[r2SCAN+rVV10] polar orthorhombic (Pca21) Hf0.5Zr0.5O2 with Mg on 3.12% of the cation sites and compensating vacancies on 1.56% of the O sites, (111) film at +2% biaxial strain, one quasi-random Zr16Hf15MgO63 cell, single domain, axis 1 the long one and 3 along the polarization as counted from fluorite (remark: not checked against measurements): elastic constant C11 = 288 GPa, elastic constant C22 = 372 GPa, elastic constant C33 = 377 GPa, elastic constant C23 = 114 GPa, elastic constant C13 = 78 GPa, elastic constant C12 = 102 GPa
[r2SCAN] ZnO in P63mc, inversion domain boundary of the type IDB* on (10-10), with 2×10²⁰ free electrons per cm³ (remark: not checked against measurements): fault energy = 169 mJ/m²
[r2SCAN+rVV10] Ti(OtBu)4 adsorbed on hydroxylated α-Al2O3(0001), with 15.3 bridging OH per nm², coverage 0.73 per nm², intact: shortest nonbonded distance from adsorbate H to surface H = 2.07 Å
[r2SCAN] tungsten-doped SnO2 (P42/mnm) with [W_Sn] = 5.7×10²⁰ cm⁻³ (2.08% of that sublattice), periodic dopants in the neutral charge state, lattice vectors of the r2SCAN-relaxed undoped host, spin-orbit effects omitted (remark: not checked against measurements): shift of the valence band edge on doping (aligned at the host's cores) = -0.023 eV, spectral weight kept by the valence band edge = 98 %, share of the valence band edge on W = 0.0 %, spin splitting of the valence band edge (minority minus majority) = 0.000 eV, shift of the conduction band edge on doping (aligned at the host's cores) = 0.037 eV, spectral weight kept by the conduction band edge = 93 %
[PBEsol ΔSCF on HSE06 geometries] SiO2 on 4H-SiC(0001) and (000-1) (model 3), Si atom (bonded to 3 O at 1.66 to 1.76 Å and 2 C at 2.02 to 2.12 Å; bonded to the added C; 1.2 Å into the amorphous SiO2 from the interface at the C face (000-1) of 4H-SiC) at interstitial C (charge 0; 0.4 Å into the amorphous SiO2 from the interface at the C face (000-1) of 4H-SiC) in a stack (remark: atoms' shifts narrowly missed their lab check; one small model of the interface; a lower structure may be missing; the frozen core made Si's shifts 12% too large in test molecules; includes this model's interface dipole): final-state (screening) part of the Si 2p shift (relative to the mean line inside the 4H-SiC without the defect) = 0.60 eV
[r2SCAN + T-matrix and Boltzmann transport] GaInO4Zn in R3m, point defect P(Ga), ordered host, defect charge +2, defect density 1E20/cm³, carrier scattering of phonons omitted, direction-averaged (remark: this method missed its lab check on dopants that give free carriers; the real, disordered material conducts heat much less well): lattice thermal conductivity at 300 K (with only the defect's mass change) = 24.3 W/(m K)
[ωB97M-V//ωB97X-D3(BJ)] gaseous MoBr(CO)2⁺, triplet, cation of: bromodicarbonylmolybdenum (remark: the singlet is spin-contaminated, so the true gap is probably about twice this; a ground state's spin is unsure): electronic energy of the singlet relative to the triplet = 0.26 eV
[optB88-vdW//r2SCAN+rVV10] bare Cu(111), bis(ethylcyclopentadienyl)ruthenium adsorbed on a full inhibitor layer of hexanethiol (bound by HexSH → C6H13S* + ½ H2; 6.1 per nm²), less one molecule per cell,, 1.48 nm² cell (remark: not checked against measurements): molecular adsorption energy (negative if bound) = -0.86 eV